Calculated properties

CuAg3In3Sn (Pmm2) by PET-OMat-S (machine-learned potential) → formation enthalpy 0.01 eV/atom
calcite-type TiBO₃ by SevenNet-l3i5 (machine-learned potential) → formation enthalpy -2.60 eV/atom
GaAl₅As₂P₄ (Pm, No. 6) by DFT-PBE → formation enthalpy -0.54 eV/atom
HfTaC2 (P4/mmm) by optB88-vdW (remark: doubtful: it includes the strain energy of another functional's geometry) → formation enthalpy -0.91 eV/atom
FePtPdNi (Pmmm, No. 47) by MACE-MPA-0 (machine-learned potential) → formation enthalpy -0.14 eV/atom
Cs3CuO (P63/mmc) by DFT-PBE (remark: doubtful: it includes the strain energy of another functional's geometry) → formation enthalpy -0.43 eV/atom
Tl₂TiF₆ (P3̄m1, No. 164) by WC (remark: doubtful: it includes the strain energy of another functional's geometry) → formation enthalpy -2.72 eV/atom
TaNb2C3 (P-3m1) by DFT-PBEsol → formation enthalpy -0.66 eV/atom
BaPbAlTaO₆ (F4̄3m, No. 216) by MACE-MPA-0 (machine-learned potential) → formation enthalpy -2.76 eV/atom
WMoO6 (Pmn21) by r2SCAN+rVV10 → formation enthalpy -2.18 eV/atom
Ba₂CoCuO₆ (P3̄m1, No. 164) by DFT-PBEsol → formation enthalpy -1.64 eV/atom
W₆C₅ (C2/m, No. 12) by r2SCAN+rVV10 (remark: doubtful: it includes the strain energy of another functional's geometry) → formation enthalpy 0.11 eV/atom
Rb₂Bi₂Al₂O₇ (P3̄m1, No. 164) by DFT (LDA) (remark: doubtful: it includes the strain energy of another functional's geometry) → formation enthalpy -2.22 eV/atom
Zn₃PbSn₂As₂P₄ (I2₁2₁2₁, No. 24) by PET-MAD-S 1.6 (machine-learned potential) → formation enthalpy -0.21 eV/atom
Ga₅AlN₆ (Cm, No. 8) by SevenNet-l3i5 (machine-learned potential) → formation enthalpy -0.66 eV/atom
Co₅Pd₂ (R3̄m, No. 166) by PW91 (remark: doubtful: it includes the strain energy of another functional's geometry) → formation enthalpy 0.09 eV/atom